With RPBE, we obtain for SiC (space group P3m1) (+1% uniaxial strain along [0001]) an effective mass of electrons of 0.36 m0. Measurements on unstrained SiC (α, P63mc) find an electron mass of 0.6 m_e (averaged effective mass).